Simulation summary

OsTe2 [Pa-3] was studied in r2SCAN, where its average Bader volume per Os atom equals 19.7 Å3 and its average Bader volume per Te atom equals 23.6 Å3.
Within r2SCAN, ordered Nb₃In₀.₂₅Al₀.₇₅ [#47] is found to have an average Bader volume per Nb atom of 18.1 Å3, an average Bader volume per In atom of 20.9 Å3 and an average Bader volume per Al atom of 15.2 Å3.
Gd₃NbO₇ [#2] was studied in r2SCAN, where its average Bader volume per Gd atom equals 14.6 Å3, its average Bader volume per Nb atom equals 8.9 Å3 and its average Bader volume per O atom equals 14.1 Å3.
Hf₃Pd₄P₄ [#6] was studied in r2SCAN, where its average Bader volume per Hf atom equals 13.0 Å3, its average Bader volume per Pd atom equals 17.2 Å3 and its average Bader volume per P atom equals 18.7 Å3.
Within r2SCAN, CaMg₂Pt [#62] is found to have an average Bader volume per Ca atom of 15.4 Å3, an average Bader volume per Mg atom of 10.0 Å3 and an average Bader volume per Pt atom of 53.6 Å3.
TlCr₃O₈ [#12] was studied in r2SCAN+U, where its average Bader volume per Tl atom equals 28.6 Å3, its average Bader volume per Cr atom equals 7.4 Å3 and its average Bader volume per O atom equals 15.8 Å3.
TlCaTiBr₆ [#15] was studied in r2SCAN+U+rVV10, where its average Bader volume per Tl atom equals 32.5 Å3, its average Bader volume per Ca atom equals 13.7 Å3, its average Bader volume per Ti atom equals 10.5 Å3 and its average Bader volume per Br atom equals 39.8 Å3.
NaMg2InF8 [Cmmm] was studied in r2SCAN, where its average Bader volume per Na atom equals 7.4 Å3, its average Bader volume per Mg atom equals 4.7 Å3, its average Bader volume per In atom equals 11.0 Å3 and its average Bader volume per F atom equals 15.1 Å3.
RbMg2In2Cl7 [C2/m] was studied in r2SCAN+rVV10, where its average Bader volume per Rb atom equals 26.3 Å3, its average Bader volume per Mg atom equals 5.4 Å3, its average Bader volume per In atom equals 32.6 Å3 and its average Bader volume per Cl atom equals 30.2 Å3.
Within r2SCAN, LaYAuSi₃ [#69] is found to have an average Bader volume per La atom of 21.6 Å3, an average Bader volume per Y atom of 16.6 Å3, an average Bader volume per Au atom of 26.9 Å3 and an average Bader volume per Si atom of 20.7 Å3.
Within r2SCAN, YAg₂Sb₂ [#63] is found to have an average Bader volume per Y atom of 16.6 Å3, an average Bader volume per Ag atom of 19.1 Å3 and an average Bader volume per Sb atom of 30.4 Å3.
Y₂Pt [#36] was studied in r2SCAN, where its average Bader volume per Y atom equals 20.3 Å3 and its average Bader volume per Pt atom equals 38.2 Å3.